- Y2ScPdO (space group P4/mmm): r2SCAN meta-GGA atomic volume 19.2 Å3/atom
- Na2TlPuBr8 (space group P2/m): r²SCAN+U atomic volume 33.0 Å3/atom